First-principles data

tetragonal CsO2 in I4/mmm, S incorporated on the O sublattice (S_O), 1-in-16 doping, with -2% equibiaxial strain parallel to (001) by BLYP (remark: doubtful: it includes the strain energy of another functional's geometry) => substitution energy -0.09 eV
ordered GeSe0.75S0.25, Sb incorporated on the S sublattice (Sb_S) in a sheet, on 1 of 4 sublattice sites by PBE => substitution energy 1.63 eV